r2SCAN predicts that Ba2SiTe4 in P21/m, monoclinic has a ρ of 5.09 g/cm³, an E_compound − E_competing phases of 35 meV per atom and an E_coh of 3.80 eV per atom. In experiments on it, the density is 5.22 g/cm³ (monoclinic).
HSE06 gives NiPS in P41212, tetragonal a computed smallest direct gap of 2.03 eV.
PBE gives LiMnFeO4 in Imma, orthorhombic a V/N of 9.8 Å^3/atom.
PBE predicts that KCaP in P4/nmm, tetragonal has a magnetic moment per atom of 0.00 μB per atom.
r2SCAN gives Lu2Fe24C in P4/mmm, tetragonal a ρ of 8.28 g/cm³, an E_compound − E_competing phases of 50 meV per atom, an E_coh of 4.75 eV per atom and a density of states at the Fermi level of 0.50 per eV per atom.
r2SCAN predicts that LiFe2P2 in I4/mmm, tetragonal has a ρ of 4.76 g/cm³, an E_compound − E_competing phases of 66 meV per atom, an E_coh of 4.01 eV per atom and a density of states at the Fermi level of 0.33 per eV per atom.
r2SCANh predicts that Na2LiScO2(N3)2 in C2/m, monoclinic has a computed smallest direct gap of 4.93 eV, a ρ of 2.59 g/cm³ and an E_compound − E_competing phases of 73 meV per atom.
r2SCAN+U predicts that NaV4O5 in Cm, monoclinic has a ρ of 4.92 g/cm³, an E_compound − E_competing phases of 48 meV per atom and a density of states at the Fermi level of 0.17 per eV per atom.
r2SCAN gives VFeCoBe in P4/nmm a ρ of 7.21 g/cm³, an E_compound − E_competing phases of 35 meV per atom, an E_coh of 4.66 eV per atom and a density of states at the Fermi level of 0.09 per eV per atom.
r2SCAN gives LuFe2Si2 in I4/mmm, tetragonal (NM calculation) a B0 of 161 GPa.
PBE gives TbBeSi2 in Cmcm (remark: 4f moments left out) a magnetic moment per atom of 0.00 μB per atom.
r2SCAN predicts that SrIn2P2 in P63/mmc, hexagonal has a ρ of 4.77 g/cm³, an E_compound − E_competing phases of -72 meV per atom and an E_coh of 3.46 eV per atom.